ZnIn2SnN4 in I-4, No. 82 was studied in HISS, where its V/N equals 14 Å^3/atom.
SrAcGaO4 in I4mm was studied in DFT (r2SCAN), where its electron effective mass equals 0.55 m_e.
MgSc2Pd3 in P4/mmm, No. 123 (P = 2.5 GPa) was studied in MACE-MPA-0 (machine-learned potential) (remark: without LO-TO splitting), where its highest-frequency Γ mode without LO–TO splitting equals 279 cm^-1.
InAlTe3 in P21/m, No. 11 was studied in SCAN, where its calculated band-gap energy equals 0.8 eV.